DFT results

K2Zn3O4 (space group C2/c) | r2SCAN | formation energy: -1.59 eV/atom
CuHf4N3 (space group R-3m) | r2SCAN+rVV10 | formation energy: -1.48 eV/atom
MnFeCo2 (space group Fm-3m) | r2SCAN | formation energy: -0.20 eV/atom
Cu2ZnSiTe3S (space group P1) | r2SCAN | formation energy: -0.31 eV/atom
Sc2TiPt3 (space group Immm) | revTPSS | formation energy: -1.07 eV/atom
Fe2CoPt4Cu (space group P4mm) | r2SCAN | formation energy: -0.26 eV/atom
Li5Ag (space group C2/m) | r2SCAN | formation energy: -0.07 eV/atom
KCdAs (space group P4/nmm) | r2SCAN | formation energy: -0.56 eV/atom
ScInS3 (space group Cmc2_1) | r2SCAN+rVV10 | formation energy: -1.44 eV/atom
In3Te2 (space group R-3m) | r2SCAN | formation energy: -0.24 eV/atom
BaPbCl2F2 (space group P4/nmm) | r2SCAN+rVV10 | formation energy: -2.89 eV/atom
Sc2CdN (space group Cmcm) | r2SCAN | formation energy: -1.21 eV/atom